Ge3≡Ge• dangling bond near the Al$_2$O$_3$/Ge(001) interface, 0.6 Å into the Ge from interface 2, the lower (001) face of Ge against Al2O3, total charge -1, reaction: Ge-H + H in a bond of the channel → bare Ge + H2; r²SCAN (remark: one path at one site in one model; the bonds that change differ from those named; not checked against measurements); energy of the initial state relative to the neutral dangling bond alone, H2 in the gas and an electron at the conduction edge of Ge 0.66 eV; energy of the transition state relative to the neutral dangling bond alone, H2 in the gas and an electron at the conduction edge of Ge 1.20 eV